DFT results

1. Ga3AlP4 (space group P-43m), Gd on Al's site, an ordered alloy, in the growth that favours it most, with chemical potentials relative to the elements of -3.63 eV for Gd and -1.43 eV for Al: r2SCAN with HSE06 band edges (remark: not converged with the cell's size; the guest's 4f shell is frozen; not checked against measurements) formation energy at the VBM for charge state +1 2.89 eV, formation energy at the VBM for charge state 0 2.67 eV, formation energy with the Fermi level at midgap 2.67 eV
2. MgZn3Se4 (space group P-43m), Si on Se's site, an ordered alloy, in the growth that favours it most, with chemical potentials relative to the elements of 0 eV for Si and -1.7 eV for Se: r2SCAN with HSE06 band edges (remark: not checked against measurements) formation energy at the VBM for charge state +3 1.09 eV, formation energy at the VBM for charge state +2 1.33 eV, formation energy at the VBM for charge state +1 2.03 eV, formation energy at the VBM for charge state 0 2.81 eV, formation energy at the VBM for charge state -1 4.17 eV, formation energy at the VBM for charge state -2 6.71 eV
3. cristobalite-like GeSe2 (space group I-42d), W on Ge's site, with the pure elements as reservoirs: HSE06 hybrid DFT (remark: a hybrid suits this metal reservoir poorly; not checked against measurements) formation energy at the VBM for charge state +2 0.34 eV
4. tetragonal TiBaO3, substitutional N impurity at the O site, 2c Wyckoff site, 2 Ti neighbors at an average of 1.99 Å, chemical potentials referenced to the elemental phases (Δμ_i = 0): HSE06 hybrid DFT (remark: the perfect host is probably unstable at 0 K; not checked against measurements) formation energy at the VBM for charge state +3 0.49 eV
5. 2H-MoSe2 (space group P63/mmc), interstitial K, in the growth that favours it most, with chemical potentials relative to the elements of -1.52 eV for K: r2SCAN+rVV10 with HSE06 band edges + a hydrogenic model with r2SCAN's band mass (remark: a lower state may be missing; not converged with the cell's size; not checked against measurements) formation energy at the VBM for charge state 0 3.06 eV
6. ordered Hf0.5Zr0.5O2 (space group Cmmm), substitutional Pd impurity at the Hf site, chemical potentials referenced to the elemental phases: HSE06 hybrid DFT (remark: a hybrid suits this metal reservoir poorly; not checked against measurements) formation energy at the VBM for charge state -4 23.87 eV
7. InAl3As4 (space group P-43m), Cr on Al's site, an ordered alloy, in the growth that favours it most, with chemical potentials relative to the elements of -0.02 eV for Cr and -0.48 eV for Al: r2SCAN with HSE06 band edges (remark: the defect may not keep this charge in a larger cell; not checked against measurements) formation energy at the VBM for charge state +2 1.59 eV
8. alpha-Bi2Se3, substitutional Sb impurity at the Se site, Wyckoff position 6c, coordinated by 3 Bi at an average distance of 2.85 Å, most favourable growth conditions, Δμ_Sb = 0 eV and Δμ_Se = -0.71 eV relative to the elemental phases: r2SCAN+rVV10 with HSE06 band edges (remark: an unsure finite-size correction; not checked against measurements) formation energy at the VBM for charge state +5 -0.24 eV